vdW-DF2 predicts that EtOH adsorbed on bare WC(0001), ending in W (coverage 1.14 per nm², intact) has a shortest bond from adsorbate O to surface W of 2.35 Å.